Computed values

clean Si(001)-2×1, strained by +1.5% in its plane, reaction SiH4(g) → SiH3* + H* (dissociative adsorption) at the two atoms of one dimer (bare Si and bare Si), 2.44 nm² cell / rev-vdW-DF2//r2SCAN+rVV10 (remark: not checked against measurements) / pre-reaction adsorption energy, negative when bound: -0.36 eV / E(product) − E(separated reactants): -2.03 eV
α-quartz SiO2(0001) with 9.7 geminal silanols per nm², etch step (*O)SiF3 + PF5(g) → *OPF4 + SiF4(g) (PF5 breaking the last Si-O back bond; once the site has reacted with 1 HF), 1.44 nm² cell / RPBE//r2SCAN+rVV10 (remark: not checked against measurements) / initial-state adsorption energy E<sub>ad</sub> (negative for binding): 0.59 eV / energy of reaction for the most favourable site examined, with reactants and products at infinite separation: 0.20 eV
Si0.5Ge0.5(100)-(2×1), with one H on each dimer atom, etch step (*Ge)(*GeH)(*Si)SiH + HCl(g) → (*Ge)(*GeH)SiHCl + *SiH (HCl breaking the Si-Si back bond), at the Si that starts bonded to H at 1.49, Si at 2.36, Ge at 2.40 and Ge at 2.45 Å, whose 2.36 Å bond breaks, 1.22 nm² cell / rev-vdW-DF2//r2SCAN+rVV10 (remark: not checked against measurements; one random arrangement of the alloy) / initial-state adsorption energy E<sub>ad</sub> (negative for binding): -0.18 eV / energy change on forming the product from the separated reactants: -0.32 eV
N-adatom 2×2 surface of GaN(0001), covered with H, reaction GaCl3(g) + H* → GaCl2* + HCl(g) (exchange with a surface group; the molecule's Cl atom bonds to the surface group's H atom, and the rest of the molecule stays on the surface) at a surface N adatom, surface supercell of 1.05 nm² / r2SCAN+rVV10 (remark: not checked against measurements) / pre-reaction adsorption energy, negative when bound: -3.34 eV / overall reaction energy, from separated reactants to separated products: 0.44 eV / reaction energy ΔE, separated reactants → adsorbed products (before desorption): -0.04 eV / desorption energy of the gaseous product: 0.48 eV